Simulation summary

Q: What does ωB97X-D3(BJ) give for gaseous GeClBr3⁺ (doublet, cation of: tribromochlorogermane)?
A: The largest Br-Ge-Cl angle is 118 degrees.